Simulation summary

r2SCAN+SOC predicts that a Ba1 Ir1 P2 Rh1(100) slab [I$\bar{4}$m2] (7.8 Å thick) has a DOS within ~0.2 eV of E$_F$ of 0.287 states/eV per atom.
r2SCAN gives an O4 W1 Zr1(110) slab [I4$_1$/amd] (3.5 Å thick) a DOS within ~0.2 eV of E$_F$ of 0.646 states/eV per atom.
r2SCAN gives La substituting for Ba (11-fold site) in Ba2InTe4 [P21/m] (1 in 8) an a of 8.216 Å, a lattice constant b of 7.017 Å, a unit-cell edge length c of 9.790 Å, a mean dopant–neighbour distance over the 11 closest atoms of 3.639 Å and an atomic volume change ΔΩ/Ω$_0$ of -0.830 %.
HSE06 predicts that Nb1 Pt6 Ta1 [Pmm2] has a DOS within ~0.4 eV of E$_F$ of 0.405 states/eV per atom.